Simulation summary

MACE-MPA-0 (machine-learned potential) run on trigonal ZrTi₂Ni₃Si₃ (space group P3m1), -1.5% biaxial strain in the (0001) plane finished: energy difference ΔE with respect to the unstrained lattice = 5.719 meV per atom, mean in-plane stress (negative in compression) = -4.093 GPa
PBEsol run on tetragonal CaPdAl₆ (space group P4/mmm), -2.4% biaxial strain in the (001) plane (remark: doubtful) finished: energy difference ΔE with respect to the unstrained lattice = 6.715 meV per atom
r2SCAN run on rhombohedral AlB₆N₄P₃ (space group R3m), +1.5% biaxial strain in the (0001) plane finished: energy difference ΔE with respect to the unstrained lattice = 6.415 meV per atom, mean in-plane stress (negative in compression) = 7.396 GPa
PBEsol run on orthorhombic ZnSiN₂ (space group Pna2₁), +5.4% shear strain between [001] and [100] finished: energy difference ΔE with respect to the unstrained lattice = 8.838 meV per atom, shear stress = 5.106 GPa
PBEsol run on trigonal InAl₂N₃ (space group P3m1), +3% uniaxial strain along [0001], other dimensions held finished: energy difference ΔE with respect to the unstrained lattice = 12.06 meV per atom, axial stress under uniaxial loading (tensile positive) = 10.80 GPa
SevenNet-l3i5 (machine-learned potential) run on tetragonal Co₄Rh (space group I4/m), -1% biaxial strain in the (001) plane finished: energy difference ΔE with respect to the unstrained lattice = 1.030 meV per atom, mean in-plane stress (negative in compression) = -1.512 GPa
r2SCAN run on orthorhombic TiNiGe (space group Pnma), -2% uniaxial strain along [010] finished: energy difference ΔE with respect to the unstrained lattice = 3.209 meV per atom, axial stress under uniaxial loading (tensile positive) = -3.688 GPa
LDA run on monoclinic CsK₄H₅ (space group C2/m), -1.5% biaxial strain in the (001) plane finished: energy difference ΔE with respect to the unstrained lattice = 1.073 meV per atom, mean in-plane stress (negative in compression) = -0.542 GPa